X1-erbium monosilicate, for T = 600 K by DFT (r2SCAN) -> frequency below which heat is carried (50%) 57 cm-1, frequency below which heat is carried (90%) 378 cm-1
Cd$_{2}$Sn$_{2}$SbP$_{3}$ in C2, for T = 600 K by r2SCAN+rVV10 -> frequency below which heat is carried (50%) 29 cm-1, frequency below which heat is carried (90%) 84 cm-1
Sr$_{2}$GaSbSe$_{5}$ in Cmc2$_{1}$, for T = 600 K by r2SCAN+rVV10 -> frequency below which heat is carried (50%) 34 cm-1, frequency below which heat is carried (90%) 111 cm-1
KAuSe$_{2}$ in P4/mbm, for T = 300 K by r2SCAN+rVV10 -> frequency below which heat is carried (50%) 50 cm-1, frequency below which heat is carried (90%) 82 cm-1